Q: What does HSE06 on r2SCAN geometries give for a Zn atom (neighbours O at 1.84 and 1.86 Å; nearest metal Ga at 2.56 Å; 1.8 Å from the defect) at an O vacancy (charge +1; the missing O was bonded to 2 Ga and 2 Zn; nearest metals Zn at 1.8 Å, Ga at 2.1 Å, Ga at 2.4 Å, Zn at 2.6 Å and Ga at 3.1 Å) in reduced-density amorphous InGaZnO$_4$ (ρ = 5.53 g cm⁻³) (remark: not checked against measurements; a learned potential made the glass; the isotropic part lacks core polarization; this form is never the stable one in HSE06)?
A: The isotropic part of the ⁶⁷Zn hyperfine interaction is 190 MHz, the ⁶⁷Zn hyperfine principal value (smallest in magnitude) is 173 MHz, the principal ⁶⁷Zn hyperfine coupling constant of intermediate magnitude is 184 MHz and the principal ⁶⁷Zn hyperfine coupling constant of largest magnitude is 213 MHz.

Task: estimate the r2SCAN+rVV10 result for the band of the bend of OH bonded to Si (mixed with the Si-O stretch of OH bonded to Si; the lower in wavenumber of 2 such; 3 modes per cell) at the reacting site before the step O-H* + Si(nPr)Cl3 → O-Si(nPr)Cl2* + HCl on low-cristobalite SiO$_2$(101) (single-silanol coverage: 4.9 nm⁻²) (1.6 nm² cell) (remark: such values missed their lab check in r2SCAN+rVV10).
Answer: intensity-weighted band centre (harmonic) 912 cm^-1 and harmonic wavenumber with deuterium substituted for hydrogen 779 cm^-1